Calculated properties

* KBiP4O12 (P21/c, monoclinic): r2SCAN+SOC spin splitting ΔE<sub>VB</sub> 0.00 meV, linear spin-splitting coefficient for holes 0.00 eV Å, energy separation of the spin-split conduction bands 0.00 meV, CB spin-splitting coefficient α 0.00 eV Å